Crystal & Symmetry & Case & Functional & Remark & Result \\
\hline
substrate-free Hf$_{0.5}$Zr$_{0.5}$O$_2$ film with a thickness of 4 cation layers, cut parallel to the (011) plane of the polar Pca21 crystal & - & polar axis c, Hf and Zr in alternate planes, with 3 H2O taken up on each face and 1 × (H⁺ taken off on the positive face and H⁺ added on the negative face) per 37 Å² cell & PBEsol on r2SCAN+rVV10 geometries & not checked against measurements; the bare film is only metastable & H$_2$O uptake energy per cell with respect to the clean slab (negative values favor uptake) -9.083 eV \\
hydroxylated (-111) surface of monoclinic ZrO$_2$ with 4.5 bridging OH groups per nm² & - & surface Zr atom (bonded to 6 O, and to N of the adsorbate; 1.5 Å below the adsorbate-free surface's top heavy atom) beside intact adsorbed NEt3, coverage 0.75 per nm² & r2SCAN ΔSCF on r2SCAN+rVV10 geometries & its lab check passed, but had no case like this; its calibration, in a metal, may not carry over; less sure for a transition metal in a compound & BE(Zr 3d5/2) relative to E$_{vac}$ of the surface prior to adsorption (single-line experimental calibration) 185.94 eV \\
(100) surface of Si$_{0.5}$Ge$_{0.5}$ in the 2×1 reconstruction with one Cl at each end of every dimer & - & etch step (*Ge)2SiCl2 → the surface without it + SiCl2(g) (SiCl2 leaving; once the site has reacted with 1 HCl), at the Si that starts bonded to Cl at 2.05, Cl at 2.07, Ge at 2.40 and Ge at 2.41 Å, whose 2.41 Å bond breaks, whose 2.40 Å bond breaks, 1.22 nm² cell & transition-state theory on rev-vdW-DF2//r2SCAN+rVV10 & r2SCAN+rVV10 missed its lab check on barriers; includes the strain of a crowded layer; one random arrangement of the alloy; the products lie above the transition state; the saddle may be that of another motion & common logarithm of the barrier-crossing rate coefficient in s⁻¹ at 25 °C -7.0; common logarithm of the barrier-crossing rate coefficient in s⁻¹ at 250 °C 2.0; common logarithm of the barrier-crossing rate coefficient in s⁻¹ at 600 °C 6.8 \\
β-silicon nitride & #176 & sodium interstitial ($\mathrm{Na_{i}}$), charge +1, no free-carrier scattering, 1e20 defects/cm³, averaged over directions & HSE06 (partly with r2SCAN force constants) + T-matrix and Boltzmann transport & the same calculation in r2SCAN missed its lab check on dopants that give free carriers; the defect's scattering is probably a little low; this method makes the pure crystal's conductivity far too high; a defect's relative effect may be much too large; rough, as an atom is too loosely held to be harmonic & relative reduction in κ$_{ph}$ (300 K) 26 % \\
rhenium & #194 & zinc on a lattice site ($\mathrm{Zn_{Re}}$) & DFT-r2SCAN & not checked against measurements & dissolution energy of Zn, referenced to bulk Zn 0.66 eV \\
PFO* → PF* + O* on Rh(100) & - & - & harmonic transition-state theory on rev-vdW-DF2 & this method missed its lab check on barriers & log10 of the rate constant of the forward reaction in s⁻¹ at 200 °C 1.0; log10 of the rate constant of the forward reaction in s⁻¹ at 300 °C 3.1; log10 of the rate constant of the forward reaction in s⁻¹ at 400 °C 4.6; log₁₀(k_−1/s⁻¹), reverse step, per site with θ = 1 for each reacting adsorbate, T = 300 °C -0.7 \\
sapphire (alumina) & - & vanadium incorporated on the aluminum sublattice, charge 0, spin 1, about C3 symmetry, nucleus: O with 3 Al at 1.85 to 1.99 Å and 1 V at 2.03 Å, 2.03 Å from the atom with the most spin, mean of 3 alike & PBEsol on HSE06 geometries & - & isotropic hyperfine interaction with the oxygen-17 nucleus 0.51 MHz; electron–nuclear dipolar coupling constant T for ¹⁷O (A∥ = A$_{iso}$ + 2T) 0.90 MHz; ¹⁷O C$_Q$ 2.35 MHz; atomic spin population (Voronoi partitioning) 0.018 electrons \\
iridium & #225 & Ru_Ir–O_Ir pair (with O off-center), 108-site supercell, 4.56 Å apart, on lattice sites 3.85 Å apart, sharing no host neighbours, O beside 3 Ir & RPBE on rescaled r2SCAN geometries & the same calculation in r2SCAN missed its lab check on indium's pairs in Cu and Ag; may include binding to the vacancy beside O & E$_b$ (positive if bound) -0.027 eV \\